Calculated properties

Formula & Symmetry & Case & Theory & Remark & Result & experiment \\
\hline
titanium aluminide (TiAl) & P$\bar{6}$m2 & +0.8% (11$\bar{2}$0) biaxial strain & EAM (force field) & - & average volume per atom 17.8 Å3/atom & - \\
TaNbCN & P3m1 & - & WC & - & computed electronic band gap 0.00 eV & - \\
TaSiC$_2$ & P3m1 & P3m1 ordering, 12% unlike pairs & RPBE & doubtful: it includes the strain energy of another functional's geometry & relative energy taking the P3m1 atomic ordering with 25% unlike-species pairs as zero -44.56 meV per atom & - \\
stannic oxide (SnO$_2$) & - & freestanding sheet, ε$_{yy}$ = +2%, other strain components zero, y in-plane and ⊥ shortest lattice vector & vdW-DF2 & - & ionization potential 8.53 eV & - \\
AlAsO4 & P3121 & - & PBEsol & doubtful: it includes the strain energy of another functional's geometry & ΔH$_f$ -2.03 eV per atom & formation enthalpy -1431.1 kJ/mol (298.15 K) \\
AlBN$_2$ & R3m & +2% (0001) biaxial strain & r²SCAN & - & E(ε) − E(0) 11.16 meV per atom; avg. in-plane stress (+ = tension) 11.01 GPa & - \\
Fe$_2$Au$_3$Ni$_3$ & P$\bar{4}$m2 & - & MACE-MPA-0 (machine-learned potential) & - & bulk modulus B$_0$ 162 GPa & - \\
ScGe$_2$SbTe$_5$ & P3m1 & - & vdW-DF-cx & - & electron effective mass m* 0.31 m_0 & - \\